DFT results

| Formula | Space group | Theory | Result |
|---|---|---|---|
| Y5Ge3 | P63/mcm | r2SCAN | average volume per atom 25.2 A^3/atom |
| CsGaCl4 | Pnma | r2SCAN+rVV10 | frequency of the highest optical mode at q = 0 neglecting LO–TO splitting 398 1/cm; position of the strongest Raman peak between 120 and 400 cm⁻¹ 350 1/cm; scattering efficiency S of the strongest band at Raman shifts from 120 to 400 cm⁻¹ 129.8 10⁻⁹ per cm and steradian; differential Raman cross-section per unit volume summed over all non-LO lines between 120 and 400 cm⁻¹ 290.6 10⁻⁹ per cm and steradian; fraction of the full spectrum's integrated Raman intensity due to the strongest line from 120 to 400 cm⁻¹ 38 % |